In<sub>3</sub>PAsSb (1 0 0) surface (Imm2, No. 44), 11.1 Å thick by r²SCAN (remark: doubtful: it includes the strain energy of another functional's geometry) -> surface energy 0.53 J/m2
antifluorite Na<sub>2</sub>O (1 1 1) surface, 12.8 Å thick by DFT-LDA (remark: doubtful: it includes the strain energy of another functional's geometry) -> surface energy 0.48 J/m2